Computed values

amorphous InZnO_x (In/Zn = 1/5), Zn atom (bonded to 5 O; 3.14 Å from the defect) at interstitial H (charge -1; as H on metal; nearest metals In at 1.8 Å, Zn at 2.7 Å, In at 2.8 Å, Zn at 2.9 Å and Zn at 2.9 Å)
functional: r²SCAN
remark: not checked against measurements; a learned potential made the glass; usually not the lowest form at this charge; includes a lasting rearrangement of the glass; without the cell's charged background, about 0.2 eV higher per unit of positive charge; with the core hole its sign may differ
initial-state contribution to the Zn 1s binding energy shift from the average over Zn atoms in the defect-free film: 0.29 eV
initial-state zinc 1s core-electron binding energy minus that of the same atom without the defect: 0.01 eV

amorphous In-Ga-Zn oxide (In:Ga:Zn = 5:1:6), Zn atom (bonded to 4 O; 3.11 Å from the defect) at an O vacancy holding one H (charge +1; as H on metal; the missing O was bonded to 2 In and 1 Ga; nearest metals Ga at 1.8 Å, In at 2.5 Å, In at 2.5 Å, Zn at 3.2 Å and In at 3.6 Å)
functional: r²SCAN
remark: not checked against measurements; a learned potential made the glass; without the cell's charged background, about 0.2 eV higher per unit of positive charge; with the core hole its sign may differ
initial-state contribution to the Zn 1s binding energy shift from the average over Zn atoms in the defect-free film: 0.04 eV
initial-state zinc 1s core-electron binding energy minus that of the same atom without the defect: -0.02 eV

a-InGaZnO (In:Ga:Zn = 1:3:6), Zn atom (bonded to 3 O and 1 H; to 4 O without the defect; 1.68 Å from the defect) at an O vacancy holding one H (charge +1; as H on metal; the missing O was bonded to 4 Zn; nearest metals Zn at 2.0 Å, Zn at 2.0 Å, Zn at 2.9 Å, Zn at 2.9 Å and Zn at 3.3 Å)
functional: r²SCAN
remark: not checked against measurements; a learned potential made the glass; without the cell's charged background, about 0.2 eV higher per unit of positive charge; with the core hole its sign may differ
initial-state contribution to the Zn 1s binding energy shift from the average over Zn atoms in the defect-free film: 0.40 eV
initial-state zinc 1s core-electron binding energy minus that of the same atom without the defect: 0.63 eV

amorphous GaZnO_x (Ga/Zn = 2/1), Zn atom (bonded to 4 O; 3.97 Å from the defect) at an O vacancy holding one H (charge +1; as H on metal; the missing O was bonded to 2 Ga and 1 Zn; nearest metals Ga at 1.7 Å, Zn at 2.0 Å, Ga at 2.5 Å, Zn at 2.9 Å and Ga at 3.1 Å)
functional: r²SCAN
remark: not checked against measurements; a learned potential made the glass; includes a lasting rearrangement of the glass; without the cell's charged background, about 0.2 eV higher per unit of positive charge; with the core hole its sign may differ
initial-state contribution to the Zn 1s binding energy shift from the average over Zn atoms in the defect-free film: 0.18 eV
initial-state zinc 1s core-electron binding energy minus that of the same atom without the defect: -0.08 eV

amorphous Ga-Zn oxide (Ga:Zn = 1:1), Zn atom (bonded to 4 O; 3.69 Å from the defect) at interstitial H (charge +1; as a hydroxyl; nearest metals Ga at 2.3 Å, Zn at 2.4 Å, Zn at 2.5 Å, Ga at 2.7 Å and Ga at 2.8 Å)
functional: r²SCAN
remark: not checked against measurements; a learned potential made the glass; without the cell's charged background, about 0.2 eV higher per unit of positive charge; with the core hole its sign may differ
initial-state contribution to the Zn 1s binding energy shift from the average over Zn atoms in the defect-free film: 0.25 eV
initial-state zinc 1s core-electron binding energy minus that of the same atom without the defect: 0.10 eV

amorphous In-Ga-Zn oxide (In:Ga:Zn = 2:3:1), Zn atom (bonded to 4 O; 3.00 Å from the defect) at an O vacancy holding one H (charge -1; as H on metal; the missing O was bonded to 1 In and 2 Ga; nearest metals Ga at 1.7 Å, In at 1.8 Å, Ga at 2.1 Å, Ga at 3.0 Å and Ga at 3.5 Å)
functional: r²SCAN
remark: not checked against measurements; a learned potential made the glass; the structure isn't a minimum in HSE06; metals trap two of the electrons, and in HSE06 such forms are almost never as stable as charge +1; includes a lasting rearrangement of the glass; without the cell's charged background, about 0.2 eV higher per unit of positive charge; with the core hole its sign may differ
initial-state contribution to the Zn 1s binding energy shift from the average over Zn atoms in the defect-free film: -0.14 eV
initial-state zinc 1s core-electron binding energy minus that of the same atom without the defect: -0.07 eV

amorphous GaZnO_x (Ga/Zn = 1/2), Zn atom (neighbours O at 1.88, 1.95, 2.01 and 2.01 Å; nearest metal Zn at 2.89 Å; 2.44 Å from the defect) at interstitial H (charge +1; as a hydroxyl; nearest metals Zn at 2.4 Å, Zn at 2.4 Å, Zn at 2.4 Å, Ga at 2.6 Å and Zn at 2.8 Å)
functional: r²SCAN
remark: not checked against measurements; a learned potential made the glass; includes a lasting rearrangement of the glass; without the cell's charged background, about 0.2 eV higher per unit of positive charge; with the core hole its sign may differ
initial-state contribution to the Zn 1s binding energy shift from the average over Zn atoms in the defect-free film: -0.40 eV
initial-state zinc 1s core-electron binding energy minus that of the same atom without the defect: -0.31 eV

amorphous GaZnO_x (Ga/Zn = 1/5), Zn atom (bonded to 4 O; 3.93 Å from the defect) (the higher in shift of 2 such) at an O vacancy holding one H (charge +1; as H on metal; the missing O was bonded to 1 Ga and 3 Zn; nearest metals Zn at 1.7 Å, Zn at 2.1 Å, Zn at 2.2 Å, Ga at 3.0 Å and Zn at 3.4 Å)
functional: r²SCAN
remark: not checked against measurements; a learned potential made the glass; without the cell's charged background, about 0.2 eV higher per unit of positive charge; with the core hole its sign may differ
initial-state contribution to the Zn 1s binding energy shift from the average over Zn atoms in the defect-free film: -0.11 eV
initial-state zinc 1s core-electron binding energy minus that of the same atom without the defect: -0.08 eV

InGaZnO4 in the amorphous state, Zn atom (bonded to 4 O; 3.23 Å from the defect) at an O vacancy with one H 2.2 Å away (charge -1; as H on metal; the missing O was bonded to 1 Ga and 2 Zn; the metals nearest to the vacant site are Zn at 1.6 Å, Ga at 1.7 Å, Zn at 1.7 Å, Zn at 2.7 Å and Zn at 3.3 Å)
functional: r²SCAN
remark: not checked against measurements; a learned potential made the glass; it may ionize in a larger cell; metals trap two of the electrons, and in HSE06 such forms are almost never as stable as charge +1; without the cell's charged background, about 0.2 eV higher per unit of positive charge; with the core hole its sign may differ
initial-state contribution to the Zn 1s binding energy shift from the average over Zn atoms in the defect-free film: 0.11 eV
initial-state zinc 1s core-electron binding energy minus that of the same atom without the defect: 0.05 eV

a-InGaZnO (In:Ga:Zn = 2:1:3), Zn atom (bonded to 5 O; 2.98 Å from the defect) at interstitial H (charge -1; as H on metal; nearest metals Zn at 1.7 Å, Ga at 1.8 Å, In at 2.6 Å, Ga at 3.0 Å and Zn at 3.0 Å)
functional: r²SCAN
remark: not checked against measurements; a learned potential made the glass; usually not the lowest form at this charge; without the cell's charged background, about 0.2 eV higher per unit of positive charge; with the core hole its sign may differ
initial-state contribution to the Zn 1s binding energy shift from the average over Zn atoms in the defect-free film: -0.23 eV
initial-state zinc 1s core-electron binding energy minus that of the same atom without the defect: 0.00 eV

amorphous In-Ga-Zn oxide (In:Ga:Zn = 1:1:2), Zn atom (bonded to 4 O; to 5 O without the defect; 2.40 Å from the defect) at an O vacancy holding one H (charge -1; as H on metal; the missing O was bonded to 1 In, 1 Ga and 1 Zn; nearest metals Ga at 1.7 Å, In at 2.2 Å, Zn at 2.4 Å, Zn at 3.1 Å and Zn at 3.2 Å)
functional: r²SCAN
remark: not checked against measurements; a learned potential made the glass; it may ionize in a larger cell; metals trap two of the electrons, and in HSE06 such forms are almost never as stable as charge +1; without the cell's charged background, about 0.2 eV higher per unit of positive charge; with the core hole its sign may differ
initial-state contribution to the Zn 1s binding energy shift from the average over Zn atoms in the defect-free film: 0.27 eV
initial-state zinc 1s core-electron binding energy minus that of the same atom without the defect: 0.40 eV

a-InGaZnO (In:Ga:Zn = 1:4:1), Zn atom (bonded to 5 O; 3.02 Å from the defect) at an O vacancy holding one H (charge +1; as H on metal; the missing O was bonded to 2 Ga; nearest metals Ga at 1.8 Å, Ga at 2.4 Å, Zn at 2.7 Å, Ga at 2.9 Å and Zn at 3.0 Å)
functional: r²SCAN
remark: not checked against measurements; a learned potential made the glass; without the cell's charged background, about 0.2 eV higher per unit of positive charge; with the core hole its sign may differ
initial-state contribution to the Zn 1s binding energy shift from the average over Zn atoms in the defect-free film: -0.25 eV
initial-state zinc 1s core-electron binding energy minus that of the same atom without the defect: 0.29 eV

amorphous InZnO_x (In/Zn = 1/2), Zn atom (bonded to 4 O; 3.98 Å from the defect) at an O vacancy holding one H (charge -1; as H on metal; the missing O was bonded to 3 Zn; nearest metals Zn at 1.7 Å, Zn at 1.7 Å, Zn at 2.8 Å, Zn at 3.1 Å and In at 3.1 Å)
functional: r²SCAN
remark: not checked against measurements; a learned potential made the glass; it may ionize in a larger cell; metals trap two of the electrons, and in HSE06 such forms are almost never as stable as charge +1; includes a lasting rearrangement of the glass; without the cell's charged background, about 0.2 eV higher per unit of positive charge; with the core hole its sign may differ
initial-state contribution to the Zn 1s binding energy shift from the average over Zn atoms in the defect-free film: -0.27 eV
initial-state zinc 1s core-electron binding energy minus that of the same atom without the defect: -0.23 eV

amorphous In-Zn oxide (In:Zn = 2:1), Zn atom (bonded to 4 O and 1 H; to 4 O without the defect; 2.19 Å from the defect) at interstitial H (charge -1; as H on metal; nearest metals In at 1.8 Å, Zn at 2.2 Å, Zn at 2.5 Å, In at 2.7 Å and In at 3.0 Å)
functional: r²SCAN
remark: not checked against measurements; a learned potential made the glass; usually not the lowest form at this charge; includes a lasting rearrangement of the glass; without the cell's charged background, about 0.2 eV higher per unit of positive charge; with the core hole its sign may differ
initial-state contribution to the Zn 1s binding energy shift from the average over Zn atoms in the defect-free film: -0.17 eV
initial-state zinc 1s core-electron binding energy minus that of the same atom without the defect: 0.01 eV

amorphous In-Zn oxide (In:Zn = 1:3), Zn atom (bonded to 4 O; 3.37 Å from the defect) at two interstitial H from a split H2 (charge 0; as one H on metal and a hydroxyl; the metals nearest to either H are Zn at 1.6 Å, Zn at 1.7 Å, Zn at 2.5 Å, Zn at 2.5 Å and In at 2.7 Å)
functional: r²SCAN
remark: not checked against measurements; a learned potential made the glass; includes a lasting rearrangement of the glass; with the core hole its sign may differ
initial-state contribution to the Zn 1s binding energy shift from the average over Zn atoms in the defect-free film: 0.25 eV
initial-state zinc 1s core-electron binding energy minus that of the same atom without the defect: -0.12 eV

a-InGaZnO (In:Ga:Zn = 1:1:4), Zn atom (bonded to 5 O; 3.79 Å from the defect) at an O vacancy (charge 0; the missing O was bonded to 2 In and 2 Zn; nearest metals In at 1.5 Å, Zn at 1.8 Å, Zn at 2.2 Å, Ga at 3.0 Å and In at 3.1 Å)
functional: r²SCAN
remark: not checked against measurements; a learned potential made the glass; with the core hole its sign may differ
initial-state contribution to the Zn 1s binding energy shift from the average over Zn atoms in the defect-free film: -0.39 eV
initial-state zinc 1s core-electron binding energy minus that of the same atom without the defect: 0.18 eV